DFT results

- aluminum-doped 4H-SiC with a doping concentration of 10^18.4 cm⁻³, grown at 1625 °C and anion share 0.9: HSE06 defect energies in mass action log₁₀ of the free-hole density nh in cm⁻³ 17.34, log₁₀ of the concentration of compensating charges in cm⁻³ 12.95, dopant chemical potential relative to saturation -0.781 eV
- GeSi grown at 550 °C with 5% Si and Ga doping of 10^20.11 cm⁻³: VASP (PBEsol) log₁₀ of the free-hole density nh in cm⁻³ 20.11
- GaAs:Zn (N_Zn = 10^17.4 cm⁻³, T_growth = 520 °C, anion share = 0.5): VASP (PBEsol) log₁₀ of the free-hole density nh in cm⁻³ 17.37, log10 of the solid solubility limit in atoms/cm³ 20.31, dopant chemical potential relative to saturation -0.828 eV
- 4H-SiC, doped with 10^17.5 cm⁻³ Al, grown at 1450 °C with anion share 1: our DFT code (r²SCAN) log₁₀ of the free-hole density nh in cm⁻³ 17.09, log10 of the solid solubility limit in atoms/cm³ 19.85, dopant chemical potential relative to saturation -1.42 eV